DFT results

Task: estimate the N12 result for the (10-10) surface of V3Mo2Cr4 (P-3m1) (14.4 Å film) (remark: doubtful: it includes the strain energy of another functional's geometry).
Answer: surface energy σ 3.5 J/m^2

Q: What does HISS give for a (110) slab of Mg4Ag5Bi (P4/mmm) (7.1 Å film) (remark: doubtful: it includes the strain energy of another functional's geometry)?
A: The surface energy σ is 0.7 J/m^2.

Q: What does HISS give for a (11-20) slab of CdInAsS (R3m) (8.5 Å film) (remark: doubtful: it includes the strain energy of another functional's geometry)?
A: The surface energy σ is 0.5 J/m^2.

Task: estimate the MS0 result for a (100) slab of BeTl2SiTe4 (I-42m) (4.2 Å film) (remark: doubtful: it includes the strain energy of another functional's geometry).
Answer: surface energy σ 0.2 J/m^2

Q: What does HSE12+SOC give for a (001) slab of MgZrSb (P4/nmm) (14.7 Å film) (remark: doubtful: it includes the strain energy of another functional's geometry)?
A: The surface energy σ is 0.6 J/m^2.

Q: What does mBEEF give for a (100) slab of Rh2PdSn (I4/mmm) (4.1 Å film) (remark: doubtful: it includes the strain energy of another functional's geometry)?
A: The surface energy σ is 1.6 J/m^2.

Q: What does N12 give for a (010) slab of SrSn2Te3 (C2/m) (6.8 Å film)?
A: The surface energy σ is 0.5 J/m^2.

Task: estimate the HSE12s result for a (10-10) slab of TaAu5 (P-62m) (4.3 Å film) (remark: doubtful: it includes the strain energy of another functional's geometry).
Answer: surface energy σ 1.4 J/m^2

Task: estimate the SevenNet-l3i5 (machine-learned potential) result for a (110) slab of RuCoGa2 (Fm-3m) (10.3 Å film).
Answer: surface energy σ 1.5 J/m^2

Q: What does DFT (PBEsol) give for a (110) slab of Ti4TaAl5 (P4/mmm) (7.9 Å film)?
A: The surface energy σ is 1.9 J/m^2.

Task: estimate the HSE06 hybrid DFT result for a (100) slab of Pd6ZnSi (I4/mmm) (4.0 Å film) (remark: doubtful: it includes the strain energy of another functional's geometry).
Answer: surface energy σ 1.2 J/m^2

Q: What does MEAM (force field) give for a (11-20) slab of Co5Cu (P-6m2) (6.2 Å film)?
A: The surface energy σ is 2.0 J/m^2.